Calculated properties

| formula | symmetry | system | method | remark | result |
|---|---|---|---|---|---|
| Sc5YN6 | P2/m | - | DFT (r2SCAN) | doubtful | mean electron mass 0.23 electron masses |
| ordered Hg0.4Zn0.6S | R3m, #160 | - | SevenNet-l3i5 (machine-learned potential) | - | volume 23 Å³ per atom |
| TiPt2Se6 | P-3m1, #164 | under 8 GPa pressure | HISS | - | computed band gap 0.0 eV |
| ordered AlP0.5Sb0.5 | P3m1, #156 | (0001)-plane biaxial strain: +1% | PET-OMAD-S (machine-learned potential) | - | lowest optical phonon at the zone centre (negative if imaginary) 67.09 cm⁻¹ |
| B1 scandium monoselenide | - | (110)-plane biaxial strain: +1.5% | MS2 | - | density of states within about 0.2 eV of the Fermi level 0.593 states/eV per atom; mean Fermi velocity 6.706 10⁵ m/s; energy relative to the unstrained cell 3.543 meV/atom; mean in-plane stress, positive in tension 2.131 GPa |
| ScInTe3 | Cmc21 | - | CAM-B3LYP | - | computed smallest direct gap 3.679 eV |
| Ti3MnFe2 | P4/mmm, #123 | - | SCAN | - | net moment 0.1 μB per atom |
| GaBP2 | R3m | - | DFT (r2SCAN) | - | volume 16 Å³ per atom |
| Cd2Hg3SSeTe3 | Cm | - | DFT (r2SCAN) | - | energy of formation -0.4 eV per atom |
| Al5N4 | R-3m | - | HSE06+D3(BJ) | - | volume 9 Å³ per atom |
| MgHgZn2O4 | P3m1 | - | hybrid DFT (HSE06) | - | computed smallest direct gap 0.966 eV |
| ZrMoS4 | Pm | +1.5% biaxial strain in the (001) plane | DFT (r2SCAN) | - | density of states within about 0.2 eV of the Fermi level 0.599 states/eV per atom |
| LuCuO2 | R-3m, #166 | - | B3PW91 | - | computed smallest direct gap 4.528 eV |
| AlTaO4 (aluminium tantalate) | F-43m, #216 | - | PBE0-1/3 | - | computed band gap 8.0 eV |
| ZrHf2NbN4 | P4/mmm, #123 | - | SevenNet-0 (machine-learned potential) | - | shear modulus (Hill average) 92.09 GPa; Young's modulus (Hill average) 249.6 GPa; elastic constant C11 415.7 GPa; elastic constant C12 278.4 GPa; elastic constant C13 175.0 GPa; elastic constant C33 498.8 GPa |
| MgTiIrZn | F-43m, #216 | - | DFT (r2SCAN) | without LO-TO splitting | top optical phonon 317 cm⁻¹ |